DFT results

Task: estimate the HSE06 ΔSCF on r2SCAN geometries result for an O atom (neighbours Zn at 2.12 Å (which has 5 O), In at 2.13 Å (6 O), In at 2.14 Å (6 O), In at 2.26 Å (4 O); 3.0 Å from the defect) at an O vacancy holding one H (charge -1; as H on metal; the missing O was bonded to 4 In; nearest metals In at 2.0 Å, In at 2.4 Å, Zn at 2.6 Å, In at 2.8 Å and In at 2.8 Å) in amorphous In-Ga-Zn oxide (In:Ga:Zn = 10:1:1) (remark: not checked against measurements; a learned potential made the glass; it may ionize in a larger cell; metals trap two of the electrons, and in HSE06 such forms are almost never as stable as charge +1; includes a lasting rearrangement of the glass; without the cell's charged background, about 0.2 eV higher per unit of positive charge).
Answer: O 1s chemical shift in binding energy, referenced to the average of all O sites in the defect-free film 0.08 eV